Relaxed structures from a DFT study of a free-standing 0.49 nm thick (111) film of Nb3Al (Pm-3n); 7 atomic layers, both faces Al-terminated

They can include metastable forms, forms that only their symmetry keeps from distorting, and reference structures, such as a clean host or a free molecule. Many lattices were held, and may come from another functional.

A film (4 Al and 9 Nb atoms), relaxed in PBEsol:
13
Lattice="7.3608 0 0 3.6804 6.3746 0 0 0 19.5" pbc="T T F"
Al 0 0 7.809
Nb 6.321 2.751 8.482
Nb 9.179 4.099 8.482
Nb 6.583 5.899 8.482
Al 3.68 2.125 8.928
Nb 5.422 0 9.75
Nb 0.969 1.679 9.75
Nb 4.65 4.696 9.75
Al 7.361 4.25 10.572
Nb 2.902 0.475 11.018
Nb 5.498 2.276 11.018
Nb 2.641 3.624 11.018
Al 0 0 11.691

A film (4 Al and 9 Nb atoms), relaxed in r2SCAN:
13
Lattice="7.3608 0 0 3.6804 6.3746 0 0 0 19.5" pbc="T T F"
Al 0 0 7.686
Nb 6.046 2.444 8.408
Nb 9.582 4.014 8.408
Nb 6.454 6.291 8.408
Al 3.68 2.125 9.599
Nb 5.525 0 9.75
Nb 0.918 1.59 9.75
Nb 4.598 4.785 9.75
Al 7.361 4.25 9.901
Nb 2.774 0.084 11.092
Nb 5.901 2.361 11.092
Nb 2.366 3.93 11.092
Al 0 0 11.814
